ordered InCl0.6I0.4 (space group C2/m, no. 12) by HSE03 -> computed band gap Eg 1.69 eV
ordered SnS0.5Se1.5 (space group R-3m, no. 166) by r2SCAN+D3(BJ) -> formation energy -0.47 eV atom⁻¹
Ti4CrGe3 (space group I4/mcm) by PBEsol -> formation energy -0.66 eV atom⁻¹
Ba2InSnAs (space group P21/m, no. 11) by MACE-MPA-0 (machine-learned potential) -> V/N 38.7 Å³/atom
AuAs2F12 (space group P-1), Se substituting for F (site 5 of 6), 1 in 24 by rVV10 -> substitution energy E_sub 2.33 eV
ordered W0.6Mo0.4 (space group Fmmm, no. 69), (010) facet, 8.9 Å film by r2SCAN+rVV10 (remark: doubtful: it includes the strain energy of another functional's geometry) -> γ_surf 3.68 J/m^2
tantalum disilicide (space group P3212, no. 153), Sb replacing Ta, 1 in 9 by HISS -> near-Fermi-level density of states (DOS, window half-width ≈ 0.4 eV) 0.234 states/eV per atom
LiZrNiIn (space group F-43m, no. 216), Cu replacing Ni, 1 in 8 by mBEEF (remark: doubtful) -> net magnetic moment of the simulation cell (spin only) 0.331 μ_B, highest spin magnetic moment among all atomic sites 0.036 μ_B
Y6Ru5Ag, (001) film, about 7 Å thick ({110} on the underlying cubic axes), with Rh for the outermost Ru by LDA -> computed band gap Eg 0.00 eV
CaScZnGa (space group F-43m, no. 216), (110) facet, 9.7 Å film by r2SCAN+SOC -> electron work function 3.21 eV
CrTe2I (space group C2/m, no. 12), freestanding sheet, 1 layer by HSE06+D3(BJ) -> net magnetic moment μ 0.75 μB per atom
Pd5Au (space group C2/m, no. 12), (010) facet, 12.4 Å film by PET-OMat-S (machine-learned potential) -> γ_surf 1.52 J/m^2
Cs3LaI6 (space group P42/m, no. 84), Br replacing I (5-fold site), 1 in 24 by PBEsol -> substitution energy E_sub -0.46 eV
NbWV2S8 (space group Pmm2), neutral S vacancy (next to 1 V and 2 W), 24-atom cell by rVV10 -> mean radial displacement of the defect's first coordination shell (positive outward) 0.068 Å, largest host-atom relaxation distance 0.244 Å
RbCuFCl2 (space group I4/mcm, no. 140) by PBEsol -> formation energy -1.44 eV atom⁻¹
SnSTe (space group I41md, no. 109), neutral antisite Te on the Sn sublattice, 24-atom cell, from the pure elements by PET-MAD-S 1.6 (machine-learned potential) -> defect formation energy 0.81 eV